Computed values

r2SCAN+rVV10, averaged at 300 K run on MgGa2Se2S2 [R-3m] finished: average hole effective mass = 2.59 mₑ